Computed values

| compound | space group | system | functional | result |
|---|---|---|---|---|
| HfTa2Pt2S10 | C2/m | -0.75% biaxial strain in the (100) plane | r²SCAN+D3(BJ) | volume 19.9 Å³/atom |
| tetragonal Ir3Zn | I4/mmm | - | HSE06 | elastic constant C13 235.4 GPa; elastic constant C33 458.1 GPa; elastic constant C44 189.6 GPa; Poisson's ratio (Hill average) 0.298; longitudinal speed of sound in a polycrystal 5.088 km/s; transverse speed of sound in a polycrystal 2.728 km/s |
| rhombohedral BaPdZnGa | R3m | - | PET-MAD-S 1.6 (machine-learned potential) | bulk modulus 54 GPa |
| orthorhombic Nb3MoRu2 | Cmmm | - | r2SCAN | density of states within about 0.2 eV of the Fermi level 0.680 states/eV per atom |
| monoclinic Ba3CoO6 | C2/m | at the lattice parameters of Ba3IrO6 | HSE12s | largest spin moment on one atom 2.222 μB |
| monoclinic SrGe2Br3Cl3 | Cm | - | LDA | hole mass (harmonic mean over directions) 1.217 m_e |
| A15 V3Ge | Pm-3n | [001] axis strained by -1.5%, remaining dimensions unchanged | PET-OMAD-S (machine-learned potential) | energy relative to the unstrained cell 2.642 meV/atom; uniaxial stress, positive in tension -4.470 GPa |
| Si5C3 | R3m | +2% uniaxial strain along [0001] | Tersoff (force field) | energy relative to the unstrained cell 5.474 meV/atom; uniaxial stress, positive in tension 7.199 GPa |